Calculated properties

monoclinic ZrO2(-111) hydroxylated to 4.5 bridged OH groups/nm², surface Zr atom (bonded to 6 O; 1.3 Å below the adsorbate-free surface's top heavy atom) beside intact adsorbed AlMe2Cl, θ = 0.75 nm⁻²; HSE06 ΔSCF on r2SCAN+rVV10 geometries (remark: its lab check passed, but had no case like this; partly dissociated, with a bond stretched by over 18%; a bond of the surface opens; less sure for a transition metal in a compound); Zr 3d5/2 relative binding energy (substrate line set to zero) 0.48 eV